Task: estimate the harmonic transition-state theory on RPBE//rev-vdW-DF2 result for the reaction Al(C2H5)3* → Al(C2H5)2* + C2H5* on Al-terminated RuAl(100) precovered with 1.9 PF3 per nm² (1.07 nm² cell) (remark: an adsorbed state may be short-lived; no saddle, and the path may rise further; may be too fast, as any rise to the separated fragments isn't counted).
Answer: log10(kf/s⁻¹) at 200 °C 7.1, log10(kf/s⁻¹) at 300 °C 8.0 and log10(kf/s⁻¹) at 400 °C 8.6

Task: estimate the hybrid DFT (HSE06) result for a Be substitutional on Ga paired with a Ti substitutional on Ga in β-gallia (space group C2/m) (charge +1, spin 1/2, on the Ga site with 4 O at a mean 1.84 Å and the Ga site with 6 O at a mean 2.00 Å, about Cs symmetry, nucleus: Ti with 6 O at 1.87 to 2.10 Å, part of the defect, 3.51 Å from the atom with the most spin).
Answer: local spin population from Voronoi analysis -0.001 electrons and Nd↑ − Nd↓ in the atom's PAW sphere -0.001 electrons